{"compound": "NbCoNi2Si5 (niobium cobalt nickel silicide)", "space_group": "#44", "method": "r2SCAN", "density of states within about 0.2 eV of the Fermi level [states/eV per atom]": 0.286}
{"compound": "ZnAl4As4Se", "space_group": "R3m", "method": "PBEsol", "static dielectric constant": 11}